CaIn (Pm-3m) | DFT-PBE | B0 33 GPa
Cu3Au-type PdAu3 | DFT-PBE | B0 148 GPa
hafnium monosulfide (P63mc) | DFT-PBE | B0 102 GPa
Ru2FeSn (Fm-3m) | DFT-r2SCAN | B0 220 GPa
Ge7Si3 (R3m) | SevenNet-l3i5 (machine-learned potential) | B0 71 GPa
Hg7Se2Te5 (R3m) | PET-OMat-S (machine-learned potential) | B0 34 GPa
Al2NP (P3m1) | DFT-PBE | B0 106 GPa
CrTiTaN3 (P-3m1) | PET-OMat-S (machine-learned potential) | B0 247 GPa